First-principles data

Q: What does DFT-PBE give for N_O (next to 2 Hf) in ordered Hf0.5Zr0.5O2 (P-4m2, tetragonal) (1 of 16 replaced)?
A: The substitution energy E_sub is 5.5 eV.

Task: estimate the PET-OMat-S+D3(BJ) (machine-learned potential) result for the (11-20) surface of Y2Ni2SiTe (R3m, rhombohedral) (8.6 Å thick layer).
Answer: E_surf 1.5 J m⁻²

Q: What does DFT-PBE give for TaV4 (C2/m, monoclinic)?
A: The a-axis length is 12.65 Å, the b is 4.312 Å, the lattice parameter c is 2.698 Å, the volumetric mass density is 8.762 g/cm^3, the average nearest-neighbour interatomic distance is 2.562 Å and the angle β between the conventional lattice vectors a and c is 97.93 degrees.

Q: What does DFT-PBE give for the (11-20) surface of Cd2HgS2Te (P3m1) (4.3 Å film) (remark: doubtful: it includes the strain energy of another functional's geometry)?
A: The E_surf is 0.2 J m⁻².